clean Ru(0001), reaction HfCp(OMe)3 → C8H13HfO3* + H* (by C-H scission; HfCp(OMe)3 = (cyclopentadienyl)trimethoxohafnium) at a full inhibitor layer of bis(dimethylamino)dimethylsilane (bound by SiMe2(NMe2)2 → SiC6H17N2* + ½ H2; 1.9 per nm²), surface cell area 1.57 nm², p = 10 Pa / transition-state theory on rev-vdW-DF2//r2SCAN+rVV10 (remark: not checked against measurements; an unconfirmed saddle; with estimated vibrations) / Arrhenius activation energy of the reaction from the adsorbed state (250 °C): 0.93 eV / log10 of the rate constant of the reaction from the adsorbed state in s⁻¹ (250 °C): -0.6 / log10 of the reverse rate constant in s⁻¹ (250 °C): 8.5 / log10 of the reaction probability per collision (250 °C): -14.2
amorphous SiO₂ surface carrying 4.1 × 10¹⁴ OH/cm², band of the Si-O stretch of OH bonded to Si (mixed with the motion of the slab's own bonds; 2 modes per cell) at the reacting site after the step O-H* + Si(nPr)(OMe)3 → O-Si(nPr)(OMe)2* + MeOH, 1.5 nm² per periodic cell / DFT-PBEsol (remark: one small patch, and a learned potential made the glass; the product may have lower forms) / mean length of the stretching bonds: 1.623 Å
tetragonal (P42/nmc) ZrO2 with Sc on 6.25% of the cation sites and compensating vacancies on 1.56% of the O sites, clamped to the polar phase's (111) plane at -3% biaxial strain, in its own lowest orientation, one quasi-random Zr30Sc2O63 cell / HSE06 on r2SCAN+rVV10 geometries (remark: not checked against measurements; the tetragonal cell is distorted, and is tetragonal only on average) / highest filled level relative to the polar Pca21 film's (aligned at the anions): -0.09 eV / lowest empty level relative to the polar Pca21 film's (aligned at the anions): 0.45 eV
Ru(0001)/double-layer graphene coincidence interface containing Mo, 1 solute atom/0.82 nm², supercell matching 13:16 surface cells, rotation θ = 13.9°, ε(graphene) = -1%, -1% / rev-vdW-DF2 (remark: not checked against measurements; an idealized interface, with no sites tried inside the graphene) / segregation energy from a substitutional site in bulk Ru (negative if bound) (most stable site): -0.34 eV
tetragonal (P42/nmc) HfO2 with Sn on 3.12% of the cation sites, stress-free, one quasi-random Hf31SnO64 cell / r2SCAN+rVV10 / mean Bader charge of Sn: 2.59 e / mean Bader charge of Hf: 2.74 e / mean Bader charge of O: -1.37 e
Pca2_1 HfO₂ (111) slab in vacuum (5 cation layers), polar axis along c, 5 H₂O adsorbed on each surface per 45 Å² cell / one-shot HSE06 on r2SCAN+rVV10 orbitals and geometries (remark: not checked against measurements) / energy of the crystal that it was cut from relative to the bulk monoclinic (P21/c) phase: 71.9 meV per cation
loss of one H atom from adsorbed CH₃CCHCCH₂ to the Ni/Si-terminated NiSi(111) surface, leaving CH₃CCHCCH* and H* / rev-vdW-DF2 / C-H distance in the transition state (breaking bond): 1.56 Å / magnitude of the transition state's imaginary frequency (rigid slab): 1026 cm-1 / net Bader charge on the adsorbate in the transition state: -2.27 e / zero-point correction to the forward barrier: -0.17 eV
transition state for the gas-phase ligand-exchange reaction RhCl₃ + Al(C₂H₅)₃ → Rh(C₂H₅)Cl₂ + Al(C₂H₅)₂Cl, step 2 of the 2-step singlet mechanism / ωB97X-D3(BJ) / Rh-Cl distance (bond that the reaction breaks): 2.94 Å / Rh-Cl Mayer bond order (bond that the reaction breaks): 0.18 / Al-C distance (bond that the reaction breaks): 3.35 Å / Al-C Mayer bond order (bond that the reaction breaks): 0.00 / Rh-C distance (bond that the reaction forms): 1.98 Å / Rh-C Mayer bond order (bond that the reaction forms): 1.05
H₂/Mo(321) / r2SCAN+rVV10//rev-vdW-DF2 (remark: the same calculation in rev-vdW-DF2 missed its lab check on binding energies) / harmonic free energy of adsorption at 10 Pa (200 °C): 0.39 eV / harmonic free energy of adsorption at 10 Pa (300 °C): 0.59 eV / harmonic free energy of adsorption at 10 Pa (400 °C): 0.78 eV
wurtzite GaN doped with 16.7% Sc on the cation sites, (0001) film, equibiaxial strain -1%, one SQS realization (Ga₄₀Sc₈N₄₈), lowest unconstrained path found for polarization switching in 48 f.u. / HSE06 on r2SCAN+rVV10 geometries / calculated band gap (at the transition state): 3.37 eV
a-In–Ga–Zn–O with cation ratio In:Ga:Zn = 4:2:3, Zn atom (bonded to 5 O at 1.96 to 2.47 Å), no defects, quench #6 / DFT (r2SCAN) (remark: such values missed their lab check; a learned potential made the glass) / quadrupole coupling C_Q of ⁶⁷Zn: 12.6 MHz / field-gradient asymmetry η: 0.69
hexagonal molybdenum monophosphide (MoP) in P6̄m2, vacancy-mediated migration of Al, substitutional on the Mo site, paired with a Mo vacancy, chemical potentials limited by the elemental phases or spontaneous vacancy formation, competing compounds neglected / RPBE on r2SCAN geometries (remark: the same calculation in r2SCAN missed its lab check; a structure wasn't relaxed in its final electronic state; a saddle isn't fully relaxed; diffusion in real samples may be far faster) / activation energy of diffusion with equilibrium vacancies (Mo-rich): 5.56 eV / activation energy of diffusion with equilibrium vacancies (P-rich): 4.30 eV